DFT results

Crystal  Symmetry  System  Method  Remark  Result
α-cristobalite SiO2(101) with 4.9 single silanols per nm²  -  etch step (*O)SiF3 + H2(g) → *OH + SiHF3(g) (H2 breaking the last Si-O back bond; once the site has reacted with 2 HF), 1.63 nm² cell  r2SCAN+rVV10  -  O–H distance of the newly created bond at the product geometry 0.98 angstrom
AlH2Cl/θ-CuAl2(001) (Al-terminated)  -  -  rev-vdW-DF2  this method missed its lab check on binding energies  G_ads (harmonic), 10 Pa, 200 °C -0.48 eV; G_ads (harmonic), 10 Pa, 300 °C -0.23 eV; G_ads (harmonic), 10 Pa, 400 °C 0.03 eV
free-electron attachment to gas-phase Li(OAc) producing the atomic lithium anion and neutral OAc  -  -  CCSD(T)//ωB97X-D3(BJ)  not checked against measurements  thermochemical threshold E_th(0 K) 4.65 eV
a shorted capacitor of wurtzite AlN (0001) between Mo(110) electrodes  -  6 cation planes thick, bcc Mo strained to fit the film, abrupt single-domain model, planes counted from the interface that the polarization points away from  r2SCAN+rVV10  not checked against measurements  DOS(E_F) of cation plane 1 0.0088 per eV per cation; DOS(E_F) of cation plane 2 0.00067 per eV per cation; DOS(E_F) of cation plane 3 0.00012 per eV per cation; DOS(E_F) of cation plane 4 0.00047 per eV per cation; DOS(E_F) of cation plane 5 0.0039 per eV per cation; DOS(E_F) of cation plane 6 0.023 per eV per cation
IGZO  P2/m  vanadium incorporated on the gallium sublattice, cation-ordered structure, total magnetic moment 0 μB for q = +2 and 1 μB for q = +1  DD-r2SCAN  such values missed their lab check  Franck–Condon relaxation energy in charge state +2 after a vertical transition from charge state +1 1.18 eV; Huang–Rhys factor in charge state +2, starting from the geometry of charge state +1 28; ħω_eff, charge state q = +2, along the +2/+1 configuration coordinate 37 meV; Franck–Condon relaxation energy in charge state +1 after a vertical transition from charge state +2 1.30 eV; Huang–Rhys factor in charge state +1, starting from the geometry of charge state +2 33; ħω_eff, charge state q = +1, along the +2/+1 configuration coordinate 35 meV
amorphous In-Ga-Zn oxide (In:Ga:Zn = 2:1:2)  -  In atom (neighbours O at 2.01, 2.06, 2.08 and 2.09 Å; nearest metal Ga at 3.20 Å; 2.88 Å from the defect) at interstitial H (charge 0; as H on metal; nearest metals Zn at 1.7 Å, Ga at 2.0 Å, In at 2.9 Å, In at 3.0 Å and Ga at 3.2 Å)  HSE06 on r2SCAN geometries  a learned potential made the glass; the structure isn't a minimum in HSE06; this form is never the stable one in HSE06  local s spin magnetization inside the PAW sphere -0.001 electrons; p spin population ρ_p inside the atom's PAW sphere -0.001 electrons; local d spin magnetization in the PAW sphere 0.000 electrons
an O vacancy near the interface of amorphous ZrO2 on amorphous Al2O3  -  0.1 Å into the amorphous Al2O3 from interface 1, total charge 0, reaction: the O vacancy + H2 → 2 H on its cations  r2SCAN  one path at one site in one model; not checked against measurements  relative energy of the final state (zero: separated neutral site and H2 gas molecule) -1.64 eV
a-HfO2 (6.7 OH/nm²)  -  reaction O-H* + Ru(EtCp)2 → O-Ru(EtCp)* + EtCpH (Ru(EtCp)2 = bis(ethylcyclopentadienyl)ruthenium) at a full inhibitor layer of trimethoxy(propyl)silane (bound by Si(nPr)(OMe)3 + H* → SiC5H13O2* + CH4O; 2.5 per nm²), less one molecule per cell,, 1.19 nm² supercell, gas pressure 10 Pa  transition-state theory on rev-vdW-DF2//r2SCAN+rVV10  not checked against measurements; a surface atom is drawn up, over an unknown barrier; one patch of a glass that a learned potential made; the separated products may be too high; with estimated vibrations  −k_B d ln k_des/d(1/T) of the gaseous product at 250 °C 1.24 eV; decadic logarithm of the rate constant for release of the gaseous product from the surface in s⁻¹ at 250 °C 6.8
monoclinic (P21/c) Hf0.5Zr0.5O2 with Sr on 3.12% of the cation sites and compensating vacancies on 1.56% of the O sites  -  clamped to the polar phase's (111) plane at 0% biaxial strain, in its own lowest orientation, one quasi-random Zr16Hf15SrO63 cell  r2SCAN+rVV10  the monoclinic phase is strongly distorted  volume per cation site 35.39 Å^3; mean biaxial stress (tension positive) 2.4 GPa
aqueous conversion of [Ni(OH)3(H2O)3] (octahedral, doublet) to [Ni(OH)3(H2O)2] (square pyramidal, doublet)  -  H₂O(l) used to balance the equation  r2SCAN-D4/SMD//B3LYP-D4 with no outer waters  not checked against measurements  standard Gibbs free energy change at 25 °C 5.3 kJ mol⁻¹
Al2O3-covered, arsenic-terminated In0.5Ga0.5As(001)  -  In atom (bonded to 4 As at 2.58 to 2.84 Å; 2.3 Å into the In0.5Ga0.5As from the interface) in a stack  r2SCAN ΔSCF on HSE06 geometries  atoms' shifts narrowly missed their lab check; one small model of the interface; the alloy is an ordered stand-in  ΔBE(In 3d) vs. the In0.5Ga0.5As interior mean 0.13 eV
In_Hf near the a-HfO2/a-InGaZn4O7 interface  -  1.1 Å from interface 1 in a-HfO2, coordinated by 7 O  TASK  one site in one model; shallow levels aren't counted  charge state stable throughout the band gap of amorphous InGaZn4O7 -1 e
the reaction Ti(NH)Cl3* → TiNCl3* + H* on N/Ti-terminated TiN(100)  -  -  optB88-vdW//rev-vdW-DF2  the same calculation in rev-vdW-DF2 missed its lab check  barrier height from the adsorbed reactant to the transition state 1.61 eV
reaction SiH2SiH2* → 2 SiH2* on Co/Si-terminated CoSi(100) precovered with 12.8 Si per nm²  -  1.17 nm² of surface per periodic cell  rev-vdW-DF2  this method missed its lab check on clean surfaces' barriers; the surface itself rearranges  barrier height from the adsorbed reactant to the transition state 1.15 eV
fully strained AlAs on GaAs(001)  -  interface no. 1  HISS  the same calculation in HSE06 missed its lab check  valence band offset (VBM of GaAs less that of AlAs) 0.56 eV
reaction Rh(CH2CHCHCH2)(Cp)* → Rh(CH2CHCHCH)(Cp)* + H* on Rh(111)  -  -  RPBE//rev-vdW-DF2  DFT didn't follow the whole path  barrier height from the adsorbed reactant to the transition state 0.95 eV; saddle-point energy with respect to the gaseous reactant 0.38 eV
decomposition of surface-bound Nb(CH3)Cl to surface-bound NbCl and CH3 on silicon-terminated NbSi2(10-12)  -  -  RPBE//rev-vdW-DF2  this method puts whole depositions too far uphill  surface reaction energy ΔE, each adsorbate in its own cell -0.64 eV
manganese–molybdenum neutral-atom pair in isolation  -  CM-frame energies, classical scattering off the repulsive wall of the lowest electronic state found  scalar-relativistic CCSD(T)  not checked against measurements; less sure, as one determinant describes the pair poorly  σ_m at 100 eV 3.51 Å²; σ_m at 300 eV 2.31 Å²; σ_m at 1000 eV 1.35 Å²; σ_m at 3000 eV 0.705 Å²
atomic Cl adsorbed on W(110)  -  -  rev-vdW-DF2  this method missed its lab check on binding energies  G_ads (harmonic), 10 Pa, 200 °C -3.24 eV; G_ads (harmonic), 10 Pa, 300 °C -3.03 eV; G_ads (harmonic), 10 Pa, 400 °C -2.82 eV
the aqueous cleavage of the Si-H bond of SiHF2-H by water  -  3 further explicit waters, in pure water, associative path  ωB97M-V/C-PCM//B3LYP-D4  this method missed its lab check  G(reactant complex) − G(separated reactants) at 25 °C 23.5 kJ mol⁻¹; ΔG_TS1 referenced to the separate reactants (Si–O bond making and H transfer, T = 25 °C) 56.8 kJ mol⁻¹; ΔG(separated reactants → TS2) for Si–H bond cleavage with transfer of H at 25 °C 75.6 kJ mol⁻¹; Gibbs energy ΔG of the post-reactive complex relative to the reactants at infinite separation (25 °C) -84.2 kJ mol⁻¹
HfRh3  Pm-3m  -  r2SCAN + spin-orbit coupling  not checked against measurements  electron-phonon coupling parameter 0.379; transport electron-phonon coupling constant λ_tr 0.375; ω_log 17.7 meV
anatase TiO2:Sn (1 Sn_Ti per 8 f.u.)  -  (001) film at +2% biaxial strain, space group P2, the ideal anatase cell's axes a ≤ b  PBEsol  not checked against measurements; functionals disagree on whether it's polar; includes local shifts around the defects  mean polar displacement Δ_Ti along a 0.006 angstrom; mean Ti polar displacement along the b axis 0.006 angstrom; avg. Ti polar shift ∥ c 0.000 angstrom
CaPd2P2  I4/mmm  geometry optimized at the r²SCAN level  r2SCAN  -  v_F (Fermi-surface average) 6.99 ×10⁵ m/s
wurtzite AlN with La on 33.3% of the cation sites  -  (0001) film at +2% biaxial strain, one quasi-random Al32La16N48 cell  r2SCAN  not checked against measurements  ε_11^S (static, ⊥ c) 16.66; static dielectric constant along c at fixed strain 19.06
adsorbate-free amorphous Al2O3  -  reaction Al(CF3COO)3* + 3 H* (on O) → Al vacancy holding 3 H + Al(CF3COO)3(g) at a top Al atom (originally bonded to 3 O), simulation cell with a 1.11 nm² cross-section parallel to the surface  rev-vdW-DF2//r2SCAN+rVV10  not checked against measurements; crowded by its periodic images; one patch of a glass that a learned potential made  ΔE_des of the etch product 4.52 eV
Al/Pd-terminated B20 PdAl(100) with a flat, clean surface  -  cut with its top layer 0.96 Å above the next (Al/Pd) layer, primitive surface cell  PBEsol + Boltzmann transport  the same calculation in r2SCAN missed its lab check on pure metals; leaves out conduction by topological surface states  complement of the specularity parameter, 1 - p (0 for specular scattering) 0.362; direction-averaged (ρ − ρ_bulk)·d per surface of a thick film 13.08 μΩ cm nm; surface-scattering resistivity × thickness per surface of a thick film, for transport along the more conductive of two perpendicular surface axes 12.88 μΩ cm nm; Δρ·d per surface (thick-film limit, current along the higher-resistivity of two orthogonal in-plane axes) 13.28 μΩ cm nm; surface diffuseness 1 − p of the unrelaxed structure (0 = fully specular) 0.345; surface-scattering contribution to the resistivity–thickness product per surface, thick-film limit, for fully diffuse scattering (p = 0) 36.09 μΩ cm nm
cuprite (cuprous oxide)  -  palladium incorporated on the copper sublattice  r2SCAN with HSE06 band edges  such peaks were too low in GaN  luminescence band maximum for radiative capture of an electron by the defect with charge +1 1.27 eV
borophosphosilicate glass with three B and two P to 14 Si (modelled as Si28B6P4O75)  -  one HF molecule, at one cell's lowest site, centred 2.58 Å from the nearest atom of the undisturbed glass, closest contact H to O 1.56 Å  rev-vdW-DF2 on r2SCAN+rVV10 geometries  not checked against measurements; the glass is a bond-switching model; for the intact gas, which may also react with the glass  gas insertion energy E_ins (w.r.t. the free gas, negative for binding) -0.79 eV
aqueous [Cr(CH3N5)(OH)(H2O)4]²⁺  -  octahedral, quartet, ligand bound by 1 ring N, protonated at ring N; ligand, in any protonation state: 5-aminotetrazolate  ωB97M-V/SMD//B3LYP-D4 with no outer waters  -  E(HOMO) -9.727 eV; E(LUMO) (may correspond to a diffuse state) 0.177 eV; solvation energy ΔE_solv in implicit solvent -889.3 kJ mol⁻¹; dipole moment in the center-of-mass frame 11.00 D
Lu-doped polar orthorhombic HfO2 (Pca2₁) with Lu on 6.25% of cation sites and charge-compensating vacancies on 1.56% of O sites  -  fully relaxed (zero stress), one Hf30Lu2O63 SQS realization, single ferroelectric domain, Voigt axes 1 ∥ long lattice vector and 3 ∥ P counted from fluorite  r2SCAN+rVV10  not checked against measurements  elastic tensor component C11 394 GPa; elastic tensor component C22 402 GPa; elastic tensor component C33 398 GPa; elastic tensor component C23 132 GPa; elastic tensor component C13 120 GPa; elastic tensor component C12 155 GPa
gaseous Mo(CO)2(N2)  -  name: dicarbonyl(dinitrogen)molybdenum  ωB97X-D3(BJ)  -  net atomic charge of molybdenum in the Hirshfeld scheme 0.48 e; q_Hirshfeld per CO ligand -0.21 e; Hirshfeld charge on the dinitrogen ligand -0.07 e
transition state for formation of GeCl3SiH3 and SiH3Cl from GeCl4 and Si2H6 by homogeneous vapor-phase silylation  -  reaction path with spin multiplicity 1  ωB97X-D3(BJ)  -  r_Ge–Cl (breaking bond) 2.39 angstrom; breaking-bond Ge-Cl MBO 0.58; breaking Si-Si bond distance 2.51 angstrom; breaking Si···Si Mayer bond order 0.56; forming Ge–Si bond length 2.61 angstrom; Ge–Si Mayer bond order (forming bond) 0.48